WC run on VPd7 [I4/mmm] finished: average DOS within approximately ±0.2 eV of the Fermi level = 0.936 states/eV per atom
r2SCAN run on V2CoNi3 [P4/mmm] finished: average DOS within approximately ±0.2 eV of the Fermi level = 0.804 states/eV per atom, electron spin polarization in an energy window around EF = -18.56 %, Hill shear modulus = 76.75 GPa, polycrystalline Young's modulus (Hill) = 204.9 GPa, elastic stiffness c11 = 385.3 GPa, elastic stiffness c12 = 37.39 GPa
HSE06 run on UPt5Al2 [I4/mmm] finished: average DOS within approximately ±0.2 eV of the Fermi level = 0.187 states/eV per atom, electron spin polarization in an energy window around EF = 2.28 %, largest atomic spin magnetic moment = 1.840 μB
PBEsol run on Nb4CdGaC2 [P-6m2], on the lattice of Nb4InGaC2 finished: average DOS within approximately ±0.2 eV of the Fermi level = 0.384 states/eV per atom